{"formula": "B1 N1", "sg": "Fmm2, No. 42", "xc": "GW (G₀W₀@PBE)", "calculated band gap [eV]": 4.92, "measured": "B1 N1 (hexagonal, P63/mmc): band gap 6.4 eV (approximate)"}
{"formula": "K4Na4SiGe3As8", "sg": "C2", "case": "-3.6% biaxial strain in the (001) plane, other dimensions held", "xc": "PBE0@PBE", "calculated band gap [eV]": 2.06}